Task: estimate the HSE06 ΔSCF on r²SCAN+rVV10 geometries result for a surface Si atom (bonded to 3 N, and to C of the adsorbate; 2.4 Å below the adsorbate-free surface's top heavy atom) beside reacted CO (inserted into a surface Si-N bond) on a-Si3N4 surface at coverages of 4.3 nm⁻² for NH2 and 4.3 nm⁻² for NH (coverage 0.86 × 10¹⁴ cm⁻²) (remark: its lab check passed, but had no case like this; one small patch, and a learned potential made the glass; the surface is metastable, as it has a lower form; other products may be lower).
Answer: Si 2p3/2 XPS peak position on a binding-energy scale zeroed at the adsorbate-free surface's vacuum level and calibrated with one measured line 104.81 eV and Si 2p3/2 chemical shift referenced to the substrate's own Si 2p3/2 line -0.46 eV

Q: What does ωB97M-V/SMD//B3LYP-D4 give for the aqueous cleavage of the Si-O bond of SiF2-O in the ring SiF2O(SiH2O)3 (a cluster model of SiO2) by HF2⁻ (3 extra explicit H2O, [etchant] = 1 M, associative pathway) (remark: this method missed its lab check)?
A: The ΔG‡(25 °C, largest rise from reactants or any earlier minimum) is 24.0 kJ mol⁻¹ and the log10 of the per-bond transition state theory rate in s⁻¹ at 25 °C in 1 M etchant is 8.6.